First-principles data

ωB97M-V//ωB97X-D3(BJ) run on the gas-phase dissociative electron attachment e⁻ + Fe(C4H6)(CO)3 → Fe(C4H6)(CO)2⁻ + CO, ligand: butadiene (remark: not checked against measurements; the double hybrid and the other functionals disagree) finished: reaction threshold energy from thermochemistry at 0 K = 0.06 eV
r²SCAN-D4//ωB97X-D3(BJ) run on the gas-phase dissociative ionization e⁻ + MoOCl → MoO⁺ + Cl + 2 e⁻ (remark: not checked against measurements; a ground state's spin is unsure) finished: reaction threshold energy from thermochemistry at 0 K = 12.39 eV
B2GP-PLYP-D3(BJ)//ωB97X-D3(BJ) run on dissociative electron attachment to gas-phase MoOCl4 yielding MoOCl3⁻ + Cl (remark: not checked against measurements) finished: reaction threshold energy from thermochemistry at 0 K = -0.69 eV
B2GP-PLYP-D3(BJ)//ωB97X-D3(BJ) run on gas-phase dissociative electron attachment e⁻ + HfCp(OH)2 → Hf(OH)2 + Cp⁻ (remark: not checked against measurements) finished: reaction threshold energy from thermochemistry at 0 K = 2.49 eV
B2GP-PLYP-D3(BJ)//ωB97X-D3(BJ) run on dissociative electron capture by gaseous TaOCl to give TaCl + O⁻ (remark: not checked against measurements; a ground state's spin is unsure; lacks the spin-orbit correction; spin-contaminated) finished: reaction threshold energy from thermochemistry at 0 K = 7.04 eV
r²SCAN-D4//ωB97X-D3(BJ) run on reaction LaCl3(OH2)(g) + e⁻ → LaCl2(OH2)⁺(g) + Cl⁻(g) + e⁻ (remark: not checked against measurements) finished: reaction threshold energy from thermochemistry at 0 K = 7.19 eV
B2GP-PLYP-D3(BJ)//ωB97X-D3(BJ) run on the gas-phase dissociative ionization e⁻ + 4-MeC6H4NH2 → C7H8N (SMILES Cc1ccc([NH])cc1) + H⁺ + 2 e⁻, parent molecule: 4-methylaniline (remark: this method's mean absolute error is over its lab check's limit; spin-contaminated) finished: reaction threshold energy from thermochemistry at 0 K = 17.51 eV
PBE0-D3(BJ)//ωB97X-D3(BJ) run on the gas-phase ion-pair formation e⁻ + NbO2F → NbO2⁺ + F⁻ + e⁻ (remark: not checked against measurements) finished: reaction threshold energy from thermochemistry at 0 K = 10.62 eV
r²SCAN-D4//ωB97X-D3(BJ) run on gas-phase dissociative ionization e⁻ + SnH(NMe2)2 → Sn(NMe2)2⁺ + H + 2 e⁻ (remark: not checked against measurements) finished: reaction threshold energy from thermochemistry at 0 K = 8.19 eV
r²SCAN-D4//ωB97X-D3(BJ) run on gas-phase dissociative ionization e⁻ + BBr3(thf) → BBr2(thf)⁺ + Br + 2 e⁻, thf: tetrahydrofuran (remark: not checked against measurements) finished: reaction threshold energy from thermochemistry at 0 K = 9.09 eV
ωB97M-V//ωB97X-D3(BJ) run on the gas-phase dissociative electron attachment e⁻ + AsClBr2 → AsBr2 + Cl⁻ (remark: not checked against measurements) finished: reaction threshold energy from thermochemistry at 0 K = -0.50 eV
ωB97M-V//ωB97X-D3(BJ) run on the gas-phase dissociative electron attachment e⁻ + MoMeCl4 → MoCl4⁻ + CH3 (remark: not checked against measurements) finished: reaction threshold energy from thermochemistry at 0 K = -2.01 eV
CCSD(T)//ωB97X-D3(BJ) run on the gas-phase dissociative ionization e⁻ + Ir(CO)(PH3) → Ir(PH3) + CO⁺ + 2 e⁻ (remark: not checked against measurements) finished: reaction threshold energy from thermochemistry at 0 K = 16.29 eV
PBE0-D3(BJ)//ωB97X-D3(BJ) run on the gas-phase dissociative ionization e⁻ + OsH3 → OsH2 + H⁺ + 2 e⁻ (remark: not checked against measurements) finished: reaction threshold energy from thermochemistry at 0 K = 16.55 eV
CCSD(T)//ωB97X-D3(BJ) run on gas-phase dissociative ionization e⁻ + GaMe2Br → GaMeBr⁺ + CH3 + 2 e⁻ (remark: not checked against measurements) finished: reaction threshold energy from thermochemistry at 0 K = 10.08 eV
CCSD(T)//ωB97X-D3(BJ) run on the gas-phase ion-pair formation e⁻ + ZnH(SiMe3) → Zn(SiMe3)⁺ + H⁻ + e⁻ (remark: not checked against measurements) finished: reaction threshold energy from thermochemistry at 0 K = 8.45 eV
CCSD(T)//ωB97X-D3(BJ) run on dissociative electron capture by gaseous WH2Cl to give WH2 + Cl⁻ (remark: not checked against measurements) finished: reaction threshold energy from thermochemistry at 0 K = 0.89 eV
CCSD(T)//ωB97X-D3(BJ) run on the gas-phase ion-pair formation e⁻ + Pt(PF3) → Pt⁺ + PF3⁻ + e⁻ (remark: not checked against measurements; includes a large, rough spin-orbit shift) finished: reaction threshold energy from thermochemistry at 0 K = 12.32 eV
r²SCAN-D4//ωB97X-D3(BJ) run on reaction NiCl2(NH3)(g) + e⁻ → NiCl(NH3)⁺(g) + Cl⁻(g) + e⁻ (remark: not checked against measurements) finished: reaction threshold energy from thermochemistry at 0 K = 7.60 eV
ωB97M-V//ωB97X-D3(BJ) run on gas-phase dissociative ionization e⁻ + SeCl(NHMe) → SeCl⁺ + NHMe + 2 e⁻ (remark: not checked against measurements) finished: reaction threshold energy from thermochemistry at 0 K = 11.79 eV
ωB97M-V//ωB97X-D3(BJ) run on gas-phase dissociative ionization e⁻ + AlH2(NEtMe2) → AlH2⁺ + NEtMe2 + 2 e⁻ (remark: not checked against measurements) finished: reaction threshold energy from thermochemistry at 0 K = 8.09 eV
ωB97M-V//ωB97X-D3(BJ) run on gas-phase dissociative ionization e⁻ + SeCl(OEt) → SeCl + OEt⁺ (rearranged) + 2 e⁻ (remark: not checked against measurements) finished: reaction threshold energy from thermochemistry at 0 K = 8.53 eV
r²SCAN-D4//ωB97X-D3(BJ) run on the gas-phase dissociative ionization e⁻ + RuCl(CO)4 → RuCl(CO)3⁺ + CO + 2 e⁻ (remark: not checked against measurements) finished: reaction threshold energy from thermochemistry at 0 K = 9.24 eV
PBE0-D3(BJ)//ωB97X-D3(BJ) run on gas-phase dissociative electron attachment e⁻ + ZnMe(dmae) → Zn(dmae)⁻ (rearranged) + CH3, dmae: 2-dimethylaminoethoxo (remark: not checked against measurements) finished: reaction threshold energy from thermochemistry at 0 K = 1.91 eV
r²SCAN-D4//ωB97X-D3(BJ) run on the gas-phase dissociative electron attachment e⁻ + GeCl(OH)2 → Ge(OH)2 + Cl⁻ (remark: not checked against measurements) finished: reaction threshold energy from thermochemistry at 0 K = -1.50 eV
r²SCAN-D4//ωB97X-D3(BJ) run on gas-phase ion-pair formation e⁻ + GeHMe2 → GeMe2⁺ + H⁻ + e⁻ (remark: not checked against measurements) finished: reaction threshold energy from thermochemistry at 0 K = 9.47 eV
B2GP-PLYP-D3(BJ)//ωB97X-D3(BJ) run on gas-phase dissociative electron attachment e⁻ + dmp → (CH3)2NCH2CH2CH + H⁻, parent molecule: 3-dimethylaminopropyl radical (remark: not checked against measurements; a ground state's spin is unsure) finished: reaction threshold energy from thermochemistry at 0 K = 4.05 eV
B2GP-PLYP-D3(BJ)//ωB97X-D3(BJ) run on gas-phase dissociative electron attachment e⁻ + PCl2(NHMe) → PCl2⁻ + NHMe (remark: not checked against measurements) finished: reaction threshold energy from thermochemistry at 0 K = 1.75 eV
CCSD(T)//ωB97X-D3(BJ) run on dissociative electron attachment to gas-phase TaOBr yielding TaBr⁻ + O (remark: not checked against measurements; a ground state's spin is unsure) finished: reaction threshold energy from thermochemistry at 0 K = 6.63 eV
CCSD(T)//ωB97X-D3(BJ) run on reaction TeOF3(g) + e⁻ → TeOF2⁺(g) + F⁻(g) + e⁻ (remark: not checked against measurements) finished: reaction threshold energy from thermochemistry at 0 K = 9.60 eV
PBE0-D3(BJ)//ωB97X-D3(BJ) run on gas-phase dissociative ionization e⁻ + Zn(dmae)2 → Zn(dmae) + dmae⁺ (rearranged) + 2 e⁻, dmae: 2-dimethylaminoethoxo (remark: not checked against measurements) finished: reaction threshold energy from thermochemistry at 0 K = 9.03 eV
PBE0-D3(BJ)//ωB97X-D3(BJ) run on gas-phase dissociative ionization e⁻ + MoCl2(PMe3)2 → MoCl(PMe3)2 + Cl⁺ + 2 e⁻ (remark: not checked against measurements; a ground state's spin is unsure) finished: reaction threshold energy from thermochemistry at 0 K = 17.59 eV